DFT results

C2H6 adsorbed on bare rutile-phase TiO2(110) (molecular adsorption, coverage 0.87 nm⁻²) was studied in HSE06-D3//r2SCAN+rVV10 (remark: depends on the slab's thickness), where its binding energy to the surface (negative if bound) equals -0.49 eV. cubic Cu3AsS4 [P-43m] (DFT-r2SCAN optimised crystal structure) was studied in HSE06, where its areal ballistic conductance for transport normal to the (001) plane equals 0.0675 ×10¹⁵ S/m², its areal ballistic conductance for transport normal to the (110) plane equals 0.0695 ×10¹⁵ S/m² and its areal ballistic conductance for transport normal to the (111) plane equals 0.0683 ×10¹⁵ S/m². Within r2SCAN+rVV10, CF2 adsorbed on amorphous SiO2 with 4.1 F per nm² (coverage 0.69 per nm², intact) (remark: not checked against measurements; one small patch, and a learned potential made the glass; the surface is metastable, as it has a lower form; at best metastable, as a reacted form is lower in r2SCAN+rVV10) is found to have a binding energy to the surface (negative if bound) of -0.32 eV. Within r2SCAN, La replacing Ir at the coherent twin interface with (111) twin plane in cubic iridium [Fm-3m] is found to have a Bader charge of La at the site nearest the fault plane of 1.27 e, a distance between lanthanum and its closest atom, for La on the site nearest the fault plane of 2.809 Å, a Bader charge of La far from the fault of 1.27 e, a nearest-neighbor distance of La far from the fault of 2.797 Å and a relaxation volume Ω_rel in the bulk-like region distant from the fault of 12.6 Å³. Within r2SCAN, Si on Zr's site in monoclinic ZrO2 [P21/c] (charge 0, C1 symmetry) (remark: the structure may be metastable in r2SCAN) is found to have a ⟨d(Si–O)⟩ over 3 O neighbors of the defect Si of 1.655 Å and a total spin magnetic moment of 0 μ_B. the reaction CF3CF=CHF(g) + e⁻ → CF3CCHF(g) + F⁻(g) (parent molecule: (Z)-1,2,3,3,3-pentafluoropropene) was studied in ωB97M-V//ωB97X-D3(BJ) (remark: not checked against measurements), where its thermochemical threshold Eth(0 K) equals 1.93 eV. Within r2SCAN-D4//ωB97X-D3(BJ), the gas-phase dissociative electron attachment e⁻ + SH(OMe) → SH + OCH3⁻ (remark: not checked against measurements) is found to have a thermochemical threshold Eth(0 K) of 0.91 eV. Within HSE06, a lanthanum dopant on a zirconium site in monoclinic HZO [Pc] (polar orthorhombic phase, Hf and Zr in alternate (001) planes, charge 0, spin 1/2, about C1 symmetry, nucleus: La with 8 O at 2.30 to 2.94 Å, part of the defect, 2.32 Å from the atom with the most spin) (remark: a lower, rearranged state exists) is found to have a spin density integrated over the atom's Voronoi cell of 0.031 electrons, a s contribution to the site's PAW-sphere spin magnetisation of 0.004 electrons, a l = 1 component of the spin population in the atom's PAW sphere of 0.019 electrons, an integrated d spin density inside the atomic PAW sphere of 0.006 electrons and a f-projected spin magnetization within the atom's PAW sphere of 0.005 electrons.